Crystal  Space group  System  Theory  Remark  Quadrupole coupling eQVzz/h of ²⁷Al [MHz]  Field-gradient asymmetry η  Net spin on the atom (in its Voronoi cell) [electrons]
alpha-Al2O3  R-3c  Ge on Al's site next to Si on Al's site, charge -1, spin 1/2, about C3 symmetry, nucleus: Al with 6 O at 1.81 to 1.99 Å, 4.09 Å from the atom with the most spin, mean of 3 alike  HSE06  this charge is never the stable one  -4.77  0.56  0.001